{"formula": "LuSc2Co", "sg": "Cmcm", "xc": "PBEsol", "formation energy [eV per atom]": -0.19}